Simulation summary

formula, space group, system, functional, substitution energy [eV]
Sr₂Ta₂O₇, Cmcm, "K replacing Sr (12-fold site), on 1 of 8 sublattice sites", r2SCAN+rVV10+SOC, 4.95